Simulation summary

When the (11-20) facet of ordered HgS0.5Se0.5 (space group P3m1, #156) (4.3 Å film) is calculated with DFT (PBEsol), the electron affinity is 4.08 eV.
When the (0 0 1) facet of Cd1 Sb1 (space group Pbca, #61) (8.5 Å film) is calculated with hybrid DFT (HSE06), the electron affinity is 3.69 eV.
When the (0 1 0) facet of Al1 As1 P1 Tl1 (space group Pm, #6) (10.4 Å film) is calculated with DFT (LDA), the electron affinity is 4.54 eV.
We ran PBE0@PBE on a sheet of Sn3Ge5S4Se4 (space group Pm) (1 layer) (remark: doubtful) and found that its electron affinity is 3.46 eV.